When GaTaO4 (Cmmm, No. 65) is calculated with DD-r2SCANH, the theoretical direct gap Eg,dir is 4.150 eV. When In7As5Sb2 (I-4m2, No. 119) is calculated with HSE, the theoretical direct gap Eg,dir is 0.155 eV.